Calculated properties

Calculations on a P atom (bonded to 3 H, and to Hf of the surface) of intact adsorbed PH3 on a-HfO2 with OH coverage of 6.7 nm⁻² (areal coverage of 0.84 per square nanometer) with r2SCAN on r2SCAN+rVV10 geometries (remark: one small patch, and a learned potential made the glass) yield an initial-state Bader charge of P (no core hole) of 1.44 e, a net Bader charge of the core-ionized phosphorus atom, core-hole charge included of 0.31 e and a number of electrons gained by the adsorbate on core-hole formation from Bader analysis, which overestimates the charge transfer of 0.19.
Calculations on an isolated system of one neutral bromine atom and one neutral mercury atom (lowest-lying state found, central collision (b = 0), energy in the centre-of-mass frame) with scalar-relativistic PBE0 (remark: not checked against measurements) yield a turning-point distance for a collision energy of 1000 eV of 0.705 angstrom and a turning-point distance for a collision energy of 3000 eV of 0.515 angstrom.
With PBE0-D3(BJ)//ωB97X-D3(BJ), we obtain for the gas-phase dissociative electron attachment e⁻ + N2O → NO⁻ + N (parent molecule: nitrous oxide) (remark: not checked against measurements) a 0 K thermochemical limit for the reaction of 4.92 eV.
With ωB97M-V/SMD//B3LYP-D4, we obtain for Ge–Si bond cleavage in Ge(SiH3)F2-SiH3 (a cluster model of SiGe) by F⁻ in aqueous solution (3 additional explicit H₂O, etchant at 1 mol L⁻¹, alternative pathway (associative) rather than the lowest found) (remark: this method missed its lab check; rough, as a constrained structure stands in for a saddle; ωB97M-V's barriers for Ge and SiGe are far above those from measured etch rates) a largest free energy barrier at 25 °C measured from the reactants or any preceding minimum of 134.9 kJ mol⁻¹.
Calculations on a free-standing 0.8 nm thick (0001) film of MoP (space group P-6m2) (5 atomic layers, both faces Mo-terminated, with 5.5 H atoms/nm² adsorbed in an ordered layer on the top face, 300 K, current along [11-20]) with r²SCAN (remark: not checked against measurements; magnetic here, unlike the bulk, perhaps spuriously; functionals differ widely on its moments) yield a G_ball/W of 5.63 G₀/nm, a ballistic Landauer conductance per cross-sectional area G/A of 0.549 ×10¹⁵ S/m², an area-normalized ballistic conductance relative to bulk of 0.916, a σ/σ_bulk (same constant τ) of 0.418, a majority-spin fraction of the ballistic conductance of 36 % and a ballistic conductance relative to the clean film along the same crystal direction of 0.792.
With r²SCAN, we obtain for a defect pair of an interstitial hydrogen atom and a phosphorus-for-silicon substitution in zincblende SiGe (ordered alloy, ground-state structure in each charge state) (remark: not checked against measurements) a defect relaxation volume for q = 0 of 1.9 Å³, a strain derivative of the formation energy in charge state 0 under tensile biaxial strain in the (001) plane of -13 meV/%, a lowest slope of formation energy vs. tensile strain among defect orientations, uniaxial stress along [110], charge 0 of -15 meV/% and a strain sensitivity of the defect formation energy under [110] uniaxial tensile stress, signed maximum over orientations (q = 0) of 2 meV/%.
With GGA-PBEsol, we obtain for the band of the wag of PH2 bonded to Si (one mode per cell) at the reacting site after the step PH3(g) → PH2* + H* (at the two atoms of one dimer (bare Si and bare Si)) on adsorbate-free Si(001)-(2x1) (2.4 nm² surface cell) (remark: the product may have lower forms) a ν̃_harm of 611 1/cm.
With LAK, we obtain for Ti3AuH3 (space group Pm-3n) (r2SCAN structure) a resistivity–mean free path product, constant-λ approximation of 17.7 ×10⁻¹⁶ Ω m².